Q: What does PBEsol give for Hf3Zr3FeSe2 in P31m, No. 157 (2/2 SL)?
A: The volume is 18.4 Å³/atom.